[DFT (r2SCAN)] tetragonal Y-Mg-Zn compound YMg6Zn2 in P4/mmm, no. 123: width of the energy range where the principal components of Re ε differ in sign = 0.00 eV, mean interband ε″ (800–2500 nm) = 40
[DFT (r2SCAN)] Pd4SnSb in C2/m: Sb 5s orbital occupancy per atom = 1.6, band center ε_5s − EF of occupied Sb states = -9.95 eV, Sb 5p orbital occupancy per atom = 3.2, band center ε_5p − EF of occupied Sb states = -4.20 eV
[r²SCAN+rVV10] monoclinic cesium bismuth chloride (Cs3BiCl6) in C2/c, no. 15: Cs 5p orbital occupancy per atom = 6.0, occupied Cs 5p band centre relative to the VBM = -6.56 eV, Bi 6s orbital occupancy per atom = 2.0, occupied Bi 6s band centre relative to the VBM = -8.73 eV, Bi 6p orbital occupancy per atom = 1.8, Cl 3p orbital occupancy per atom = 5.6
[DFT (r2SCAN)] rhombohedral La-Cu-Al compound La2Cu5Al12 in R-3m, no. 166: width of the energy range where the principal components of Re ε differ in sign = 0.00 eV, mean interband ε″ (800–2500 nm) = 65
[DFT (r2SCAN)] CaPtGa2Al in Imm2: calcium 3d density of states at the Fermi energy per eV per calcium atom = 0.30, platinum 5d density of states at the Fermi energy per eV per platinum atom = 0.23, gallium 4s density of states at the Fermi energy per eV per gallium atom = 0.040, gallium 4p density of states at the Fermi energy per eV per gallium atom = 0.35, aluminum 3p density of states at the Fermi energy per eV per aluminum atom = 0.28
[r²SCAN+rVV10] Fr2ReCl6 in Fm-3m: ⟨V_Bader⟩(Fr) = 39.2 Å³, ⟨V_Bader⟩(Re) = 13.3 Å³, ⟨V_Bader⟩(Cl) = 30.2 Å³
[DFT (r2SCAN)] tetragonal magnesium nickel rhodium boride (MgNiRh2B) in P4/mmm, no. 123: absorption cross section per unit volume of a small sphere in water from 400 to 700 nm = 15 μm²/μm³, absorption cross section per unit volume of a small sphere in water from 700 to 1350 nm = 3.7 μm²/μm³
[r²SCAN+U] Sr2FeO4 in I4/mmm: reflectivity for light of wavelength 450 nm = 23 %, reflectivity for light of wavelength 550 nm = 18 %, reflectivity for light of wavelength 633 nm = 14 %, reflectivity for light of wavelength 650 nm = 14 %